Computed values

Task: estimate the LAK ΔSCF on r2SCAN geometries result for an O atom (neighbours Ga at 1.85 Å (which has 4 O), Ga at 1.85 Å (3 O), In at 2.25 Å (6 O), In at 2.47 Å (6 O); 2.79 Å from the defect) at an O vacancy holding two H (charge 0; as two H on metals; the missing O was bonded to 2 Ga and 1 Zn; nearest metals Ga at 1.9 Å, Zn at 2.1 Å, Ga at 2.2 Å, In at 3.4 Å and Ga at 3.7 Å) in amorphous InGaZnO4 of low density (5.24 g/cm³) (remark: not checked against measurements; a learned potential made the glass).
Answer: core-level O 1s binding-energy shift (relative to its element's mean in the defect-free film) 0.10 eV